1. Fe3Al2Si4 in Cmcm: r²SCAN+D4 energy of formation -0.29 eV per atom
2. defect chalcopyrite ZnIn2Te4: DFT (PBEsol) energy of formation -0.32 eV per atom
3. intermetallic GdAg2 in I4/mmm: BEEF-vdW energy of formation -0.28 eV per atom
4. YbCl2 in Pbca: revPBE energy of formation -2.17 eV per atom [experiment: formation enthalpy = -800 kJ/mol (298 K)]